| crystal | case | method | remark | projectile d$_{NN}$ (t = 0.8 fs) [Å] | projectile d$_{NN}$ (t = 5 fs) [Å] | projectile d$_{NN}$ (t = 9.2 fs) [Å] | projectile d$_{NN}$ (t = 13.4 fs) [Å] | projectile d$_{NN}$ (t = 17.8 fs) [Å] | projectile d$_{NN}$ (t = 22.5 fs) [Å] |
|---|---|---|---|---|---|---|---|---|---|
| Si(111), with one H on each top Si atom, after 5.2 exchanges per nm² of H for F | one impact of a neutral 50 eV Ar atom, incident along the normal, on a line that passes 1.28 Å from F 1.6 Å above the top and 1.25 Å from Si 0.1 Å below the top, slab at 0 K, depths below the host's highest atom, negative above it | r²SCAN molecular dynamics | one trajectory, not a mean | 3.24 | 2.65 | 2.12 | 1.71 | 1.66 | 2.08 |